Calculated properties

According to HSE06, Ti$_{\mathrm{Mg}}$-V$_{\mathrm{Mg}}$ in MgO (magnesium monoxide) (Fm$\bar{3}$m) (charge +2, spin 1, about C2v symmetry, nucleus: Ti with 6 O at 1.88 to 2.10 Å, part of the defect, 4.58 Å from the atom with the most spin) (remark: transition-metal guests' couplings missed their lab check; HSE06, which gave the structure, may spread the hole too far) has a ⁴⁷Ti principal hyperfine coupling constant (smallest in magnitude) of -0.02 MHz, an intermediate-magnitude principal value of the ⁴⁷Ti hyperfine tensor of -0.02 MHz, a principal value of A(⁴⁷Ti) with the largest magnitude of -0.11 MHz and a core correction A$_{1c}$ to the isotropic ⁴⁷Ti HFCC of -0.05 MHz.
At the HSE06 level, the Ti$_{\mathrm{Hf}}$ defect in hafnon (hafnium(IV) silicate) (charge -1, spin 1/2, about D2d symmetry, nucleus: Ti with 8 O at 2.12 to 2.27 Å, part of the defect and with the most spin) (remark: transition-metal guests' couplings missed their lab check; much of the isotropic part may be the PAW potential's error; the orbital term is left out, and may be large) shows a ⁴⁷Ti principal hyperfine coupling constant (smallest in magnitude) of 27.7 MHz, an intermediate-magnitude principal value of the ⁴⁷Ti hyperfine tensor of 27.7 MHz, a principal value of A(⁴⁷Ti) with the largest magnitude of 84.5 MHz and a core correction A$_{1c}$ to the isotropic ⁴⁷Ti HFCC of 64.5 MHz.